DFT results

At the r2SCAN+DMFT at 600 K with a fixed double counting, paramagnetic, with an assumed rate for phonons level, B2 MnNi shows an electrical resistivity at 600 K from dynamical mean-field theory of 105 μΩ·cm.
According to r2SCAN+DMFT at 600 K, paramagnetic, with an assumed rate for phonons, layered perovskite Sr2RuO4 (I4/mmm) has an electrical resistivity at 600 K from dynamical mean-field theory of 175 μΩ·cm.
At the r2SCAN+DMFT at 600 K with a fixed double counting, paramagnetic, with an assumed rate for phonons level, cubic ordered Mg1.5Zn0.5Ni (Fd-3m) (remark: with mostly assumed scattering) shows an electrical resistivity at 600 K from dynamical mean-field theory of 27 μΩ·cm and a thermoelectric power calculated within DMFT at 600 K of -14.7 μV K⁻¹.
At the r2SCAN+DMFT at 600 K with a fixed double counting, paramagnetic, with an assumed rate for phonons level, MnFe2Co3 (P4/mmm) shows an electrical resistivity at 600 K from dynamical mean-field theory of 101 μΩ·cm and a thermoelectric power calculated within DMFT at 600 K of 7.7 μV K⁻¹.
According to r2SCAN+DMFT at 600 K with a fixed double counting, paramagnetic, with an assumed rate for phonons, hexagonal Mn3Pt (P63/mmc) has an electrical resistivity at 600 K from dynamical mean-field theory of 137 μΩ·cm and a paramagnetic DMFT Seebeck coefficient at 600 K of -4 μV K⁻¹.
At the r2SCAN+DMFT at 600 K, paramagnetic, with an assumed rate for phonons level, orthorhombic CrWO4 (Cmmm) (remark: with mostly assumed scattering) shows an electrical resistivity at 600 K from dynamical mean-field theory of 88 μΩ·cm and a thermoelectric power calculated within DMFT at 600 K of 40 μV K⁻¹.
According to r2SCAN+DMFT at 600 K with a fixed double counting, paramagnetic, with an assumed rate for phonons, orthorhombic CoRu3 (Cmmm) (remark: with mostly assumed scattering) has an electrical resistivity at 600 K from dynamical mean-field theory of 10 μΩ·cm and a thermoelectric power calculated within DMFT at 600 K of 7.1 μV K⁻¹.
At the r2SCAN+DMFT at 600 K with a fixed double counting, paramagnetic, with an assumed rate for phonons level, orthorhombic Mn3Al4 (Immm) shows an electrical resistivity at 600 K from dynamical mean-field theory of 196 μΩ·cm and a thermoelectric power calculated within DMFT at 600 K of 7.3 μV K⁻¹.
According to PBEsol+DMFT at 600 K, paramagnetic, with an assumed rate for phonons, orthorhombic Sr2LaFe2O7 (Cmme) has an electrical resistivity at 600 K from dynamical mean-field theory of 1028 μΩ·cm and a thermoelectric power calculated within DMFT at 600 K of 5.5 μV K⁻¹.
At the r2SCAN+DMFT at 600 K with a fixed double counting, paramagnetic, with an assumed rate for phonons level, TbFe6Ge6 (Cmcm) shows an electrical resistivity at 600 K from dynamical mean-field theory of 117 μΩ·cm.
At the r2SCAN+DMFT at 600 K with a fixed double counting, paramagnetic, with an assumed rate for phonons level, cubic Fe3Al (Fm-3m) shows an electrical resistivity at 600 K from dynamical mean-field theory of 201 μΩ·cm and a paramagnetic DMFT Seebeck coefficient at 600 K of -26 μV K⁻¹.
According to r2SCAN+DMFT at 600 K with a fixed double counting, paramagnetic, with an assumed rate for phonons, hexagonal Zr3Ti2Ga3 (P63/mcm) (remark: with mostly assumed scattering) has an electrical resistivity at 600 K from dynamical mean-field theory of 113 μΩ·cm and a thermoelectric power calculated within DMFT at 600 K of 7.2 μV K⁻¹.
At the r2SCAN+DMFT at 600 K with a fixed double counting, paramagnetic, with an assumed rate for phonons level, L21 Co2MnAl (double counting: fixed, bands: r2scan, kelvin: 600) shows an electrical resistivity at 600 K from dynamical mean-field theory of 178 μΩ·cm and a thermoelectric power calculated within DMFT at 600 K of 6.7 μV K⁻¹.
According to r2SCAN+DMFT at 600 K with a fixed double counting, paramagnetic, with an assumed rate for phonons, rhombohedral Fe6CoGe (R-3m) has an electrical resistivity at 600 K from dynamical mean-field theory of 111 μΩ·cm and a thermoelectric power calculated within DMFT at 600 K of 1.2 μV K⁻¹.
At the r2SCAN+DMFT at 600 K with a fixed double counting, paramagnetic, with an assumed rate for phonons level, Heusler Co2FeGe (Fm-3m) (double counting: fixed, bands: r2scan, kelvin: 600) shows an electrical resistivity at 600 K from dynamical mean-field theory of 161 μΩ·cm and a paramagnetic DMFT Seebeck coefficient at 600 K of -41 μV K⁻¹.
According to r2SCAN+DMFT at 600 K with a fixed double counting, paramagnetic, with an assumed rate for phonons, L21 Co2MnSi has an electrical resistivity at 600 K from dynamical mean-field theory of 170 μΩ·cm and a thermoelectric power calculated within DMFT at 600 K of -25.2 μV K⁻¹.
At the r2SCAN+DMFT at 600 K with a fixed double counting, paramagnetic, with an assumed rate for phonons level, Fe2Co3Si (Cmmm) shows an electrical resistivity at 600 K from dynamical mean-field theory of 140.5 μΩ·cm and a paramagnetic DMFT Seebeck coefficient at 600 K of -18 μV K⁻¹.
At the r2SCAN+DMFT at 600 K with a fixed double counting, paramagnetic, with an assumed rate for phonons level, rhombohedral ZrTi2Fe9 (R-3m) shows an electrical resistivity at 600 K from dynamical mean-field theory of 90 μΩ·cm.
At the r2SCAN+DMFT at 600 K with a fixed double counting, paramagnetic, with an assumed rate for phonons level, orthorhombic NbV2S (Cmcm) (remark: with mostly assumed scattering) shows an electrical resistivity at 600 K from dynamical mean-field theory of 45 μΩ·cm and a thermoelectric power calculated within DMFT at 600 K of 6.5 μV K⁻¹.
According to r2SCAN+DMFT at 600 K with a fixed double counting, paramagnetic, with an assumed rate for phonons, Fe6BC (Pmc21) has an electrical resistivity at 600 K from dynamical mean-field theory of 88 μΩ·cm.
At the r2SCAN+DMFT at 600 K with a fixed double counting, paramagnetic, with an assumed rate for phonons level, Co2CuGe2 (Pmma) (remark: with mostly assumed scattering) shows an electrical resistivity at 600 K from dynamical mean-field theory of 40.8 μΩ·cm and a paramagnetic DMFT Seebeck coefficient at 600 K of -23 μV K⁻¹.
According to r2SCAN+DMFT at 600 K with a fixed double counting, paramagnetic, with an assumed rate for phonons, MnCo2Ni8 (C2/m) has an electrical resistivity at 600 K from dynamical mean-field theory of 49 μΩ·cm and a paramagnetic DMFT Seebeck coefficient at 600 K of 2 μV K⁻¹.
At the r2SCAN+DMFT at 600 K with a fixed double counting, paramagnetic, with an assumed rate for phonons level, hexagonal Mn5Si3 (P63/mcm) shows an electrical resistivity at 600 K from dynamical mean-field theory of 153 μΩ·cm.
According to r2SCAN+DMFT at 600 K with a fixed double counting, paramagnetic, with an assumed rate for phonons, Fe5Co4Ge (C2/m) has an electrical resistivity at 600 K from dynamical mean-field theory of 129.6 μΩ·cm and a paramagnetic DMFT Seebeck coefficient at 600 K of -10 μV K⁻¹.